WMoGeSi3 [P4/mmm] by DFT-PBEsol → heat of formation -0.42 eV/atom
Hf₂ZrSnSe₈ [P3m1] by rVV10 → heat of formation -1.04 eV/atom